compound & case & method & remark & result \\
\hline
Si0.5Ge0.5(100)-(2×1) with the dangling bond of every dimer atom saturated by one Cl & O atom (bonded to O, and to Si of the surface; O-O 1.51 Å, O-surface Si 1.66 Å) of intact adsorbed O2, coverage 0.82 × 10¹⁴ cm⁻² & HSE06 ΔSCF on r2SCAN+rVV10 geometries & one random arrangement of the alloy; at best metastable, as a reacted form is lower; a bond of the surface opens; less sure, as electrons probably drifted into a level that the hole pulls down & O 1s binding energy (referenced to the vacuum level of the adsorbate-free surface, calibrated to one measured line) 537.88 eV \\
hydroxylated (001) surface of anatase TiO2 with 4.7 terminal OH groups per nm² & surface O atom (bonded to 2 Ti, and to Zr of the adsorbate; 1.3 Å below the adsorbate-free surface's top heavy atom; one of 2 alike) beside the adsorbed product of the step O-H* + Zr(NMe2)4 → O-Zr(NMe2)3* + HNMe2, coverage 0.78 × 10¹⁴ cm⁻² & HSE06 ΔSCF on r2SCAN+rVV10 geometries & its lab check passed, but had no case like this; the real surface's full reconstruction is left out; the product may have lower forms & O 1s binding energy (referenced to the vacuum level of the adsorbate-free surface, calibrated to one measured line) 535.53 eV; XPS chemical shift of O 1s from the substrate component -0.22 eV \\
unfunctionalized (0001) face of hexagonal La2O3 & surface O atom (bonded to 4 La; 0.7 Å below the adsorbate-free surface's top heavy atom) beside intact adsorbed acetylacetone (enol), coverage 0.83 × 10¹⁴ cm⁻² & HSE06 ΔSCF on r2SCAN+rVV10 geometries & its lab check passed, but had no case like this; at best metastable, as a reacted form is lower; a little less sure, as it converged slowly & O 1s binding energy (referenced to the vacuum level of the adsorbate-free surface, calibrated to one measured line) 532.99 eV \\
amorphous Ta2O5 with 4.7 OH per nm² & surface O atom (bonded to 2 Ta, and to Ti of the adsorbate; 1.7 Å below the adsorbate-free surface's top heavy atom; one of 2 alike) beside the adsorbed product of the step O-H* + TiCl4 → O-TiCl3* + HCl, coverage 0.79 per nm² & PBEsol ΔSCF on r2SCAN+rVV10 geometries & its lab check passed, but had no case like this; one small patch, and a learned potential made the glass; the surface is metastable, as it has a lower form; the product may have lower forms & O 1s binding energy (referenced to the vacuum level of the adsorbate-free surface, calibrated to one measured line) 535.22 eV; XPS chemical shift of O 1s from the substrate component -0.12 eV \\
α-cristobalite SiO2(101) with 4.9 single silanols per nm² & surface O atom (bonded to Si, and to W of the adsorbate; 0.4 Å below the adsorbate-free surface's top heavy atom) beside the adsorbed product of the step O-W(NtBu)2(NMe2)* + O3 → O-W(NtBu)2(NMeCH2-OOOH)* (earlier: W(NtBu)2(NMe2)2 binds at O-H and loses NMe2 as HNMe2), coverage 0.61 per nm² & HSE06 ΔSCF on r2SCAN+rVV10 geometries & its lab check passed, but had no case like this; the product may have lower forms & O 1s binding energy (referenced to the vacuum level of the adsorbate-free surface, calibrated to one measured line) 537.12 eV; XPS chemical shift of O 1s from the substrate component -0.83 eV \\
bare Si(111), with adatoms and rest atoms (2×2) & O atom (bonded to H and C; donating an H bond to O) of intact adsorbed acetylacetone (enol), coverage 0.65 per nm² & PBEsol ΔSCF on r2SCAN+rVV10 geometries & the real surface's full reconstruction is left out; at best metastable, as a reacted form is lower & O 1s binding energy (referenced to the vacuum level of the adsorbate-free surface, calibrated to one measured line) 536.88 eV \\
(-111)-oriented monoclinic ZrO2 after surface hydroxylation (4.5 × 10¹⁴ OH/cm² in bridging sites) & surface O atom (bonded to 3 Zr, and to Hf of the adsorbate; 0.9 Å below the adsorbate-free surface's top heavy atom) beside intact adsorbed HfF4, coverage 0.75 × 10¹⁴ cm⁻² & HSE06 ΔSCF on r2SCAN+rVV10 geometries & its lab check passed, but had no case like this; a bond of the surface opens & O 1s binding energy (referenced to the vacuum level of the adsorbate-free surface, calibrated to one measured line) 534.90 eV; XPS chemical shift of O 1s from the substrate component 0.26 eV \\
hydroxylated wurtzite ZnO(0001) surface with 5.6 OH per nm² in bridge sites & surface O atom (bonded to H and Zn, and to Cl of the adsorbate; 0.6 Å above the adsorbate-free surface's top heavy atom) beside intact adsorbed Cl2, coverage 0.92 × 10¹⁴ cm⁻² & r2SCAN ΔSCF on r2SCAN+rVV10 geometries & its lab check passed, but had no case like this; the slab has an unscreened polarization field; partly dissociated, with a bond stretched by over 18%; the slab's own field lowers the top's lines by roughly 0.2 eV against the substrate's; at best metastable, as a reacted form is lower; a bond of the surface opens; less sure, as electrons probably drifted into a level that the hole pulls down & O 1s binding energy (referenced to the vacuum level of the adsorbate-free surface, calibrated to one measured line) 535.63 eV; XPS chemical shift of O 1s from the substrate component 2.36 eV \\
monoclinic ZrO2(010) between TiN(001) electrodes with 5.5 more O per nm² & O atom (bonded to 1 Mg at 1.99 Å and 2 Zr at 2.00 to 2.05 Å; bonded to the added Mg; 4.2 Å into the monoclinic ZrO2(010) from the electrode's outer plane) at Mg on Zr's site (3.2 Å into the monoclinic ZrO2(010) from the electrode's outer plane) in a stack & PBEsol ΔSCF on r2SCAN geometries & atoms' shifts narrowly missed their lab check; one small model of the interface; includes a wider rearrangement of the stack; the oxide's binding energies are probably too high & O 1s BE (vs. E_F, calibrated to one measured line) 529.96 eV \\
bare, unpassivated (-111) surface of the monoclinic polymorph of HfO2 & surface O atom (bonded to 2 Hf, and to Si of the adsorbate; 0.1 Å above the adsorbate-free surface's top heavy atom) beside reacted SiH3Cl (split into SiH3 (on O) and Cl (on Hf)), coverage 0.76 × 10¹⁴ cm⁻² & PBEsol ΔSCF on r2SCAN+rVV10 geometries & its lab check passed, but had no case like this; other products may be lower & O 1s binding energy (referenced to the vacuum level of the adsorbate-free surface, calibrated to one measured line) 536.58 eV; XPS chemical shift of O 1s from the substrate component 0.93 eV \\
half-monolayer (2×1) phase of O in triply coordinated sites on Mo(110) & O atom (bonded to C, and to 2 Mo of the surface; one of 2 alike) of intact adsorbed tricarbonyl(1,3-cyclohexadiene)ruthenium, coverage 0.89 × 10¹⁴ cm⁻² & RPBE ΔSCF on r2SCAN+rVV10 geometries & its lab check passed, but had no case like this; a bond of the surface opens & O 1s binding energy (referenced to the Fermi level, calibrated to one measured line) 531.48 eV \\
uncovered (111) face of aluminum & O atom (in CO; bonded to C) of the adsorbed product of the step CoCp(CO)2 → Co(C5H5)(CO)* + CO*, coverage 0.91 × 10¹⁴ cm⁻² & r2SCAN ΔSCF on r2SCAN+rVV10 geometries & its lab check passed, but had no case like this; the product may have lower forms & O 1s binding energy (referenced to the Fermi level, calibrated to one measured line) 532.64 eV \\
amorphous Si2N2O slab with 1.7 NH2/nm², 3.4 OH/nm² and 3.4 NH/nm² on its surface & O atom (in C2HF3O2; bonded to C, and to Si of the surface) of reacted CF3COOH (inserted into a surface Si-N bond), coverage 0.85 × 10¹⁴ cm⁻² & r2SCAN ΔSCF on r2SCAN+rVV10 geometries & its lab check passed, but had no case like this; one small patch, and a learned potential made the glass; the surface is metastable, as it has a lower form; other products may be lower & O 1s binding energy (referenced to the vacuum level of the adsorbate-free surface, calibrated to one measured line) 537.54 eV; XPS chemical shift of O 1s from the substrate component 1.19 eV; O 1s initial-state shift vs. the substrate line 0.83 eV; O 1s final-state shift vs. the substrate line 0.36 eV \\
hydroxylated bixbyite In2O3(111), with 3.4 bridging OH per nm² & surface O atom (bonded to In, and to Ta of the adsorbate; 0.3 Å above the adsorbate-free surface's top heavy atom) beside the adsorbed product of the step O-H* + Ta(NMe2)5 → O-Ta(NMe2)4* + HNMe2, coverage 0.56 per nm² & HSE06 ΔSCF on r2SCAN+rVV10 geometries & its lab check passed, but had no case like this; the product may have lower forms & O 1s binding energy (referenced to the vacuum level of the adsorbate-free surface, calibrated to one measured line) 534.39 eV; XPS chemical shift of O 1s from the substrate component 0.56 eV \\